Calculated properties

We ran binary-encounter-Bethe (BEB) theory on G0W0 levels//ωB97X-D3(BJ) on gaseous RuH2F2 (name: difluorodihydridoruthenium) (remark: not checked against measurements) and found that its electron-impact TICS at 100 eV is 8.50 Å², its electron-impact TICS at 200 eV is 7.42 Å², its electron-impact TICS at 500 eV is 4.73 Å² and its electron-impact TICS at 1000 eV is 2.97 Å². When gaseous BF (name: boron monofluoride) is calculated with binary-encounter-Bethe (BEB) theory on G0W0 levels//ωB97X-D3(BJ) (remark: not checked against measurements), the electron-impact TICS at 100 eV is 2.89 Å², the electron-impact TICS at 200 eV is 2.45 Å², the electron-impact TICS at 500 eV is 1.54 Å² and the electron-impact TICS at 1000 eV is 0.961 Å². We ran binary-encounter-Bethe (BEB) theory on G0W0 levels//ωB97X-D3(BJ) on gaseous SeO (name: selenium monoxide) (remark: not checked against measurements) and found that its electron-impact TICS at 100 eV is 5.20 Å², its electron-impact TICS at 200 eV is 4.16 Å², its electron-impact TICS at 500 eV is 2.46 Å² and its electron-impact TICS at 1000 eV is 1.49 Å². When gaseous CuF(OH) (name: fluoro(hydroxo)copper) is calculated with binary-encounter-Bethe (BEB) theory on G0W0 levels//ωB97X-D3(BJ) (remark: not checked against measurements), the electron-impact TICS at 100 eV is 6.36 Å², the electron-impact TICS at 200 eV is 6.08 Å², the electron-impact TICS at 500 eV is 4.29 Å² and the electron-impact TICS at 1000 eV is 2.83 Å².